Computed values

r2SCAN+rVV10 run on Cs2Ni3S4 [P63/mmc] finished: highest phonon frequency = 381 cm-1, mean phonon frequency = 203 cm-1, Debye temperature of the mean phonon frequency = 389 K, widest phonon gap = 21 cm-1, zero point energy = 37.7 meV/atom, isochoric specific heat at 298 K = 0.356 J/(g K)
r2SCAN run on full-Heusler TiFe2Ge [Fm-3m, #225] (remark: without LO-TO splitting) finished: highest zone-center phonon frequency = 306 cm⁻¹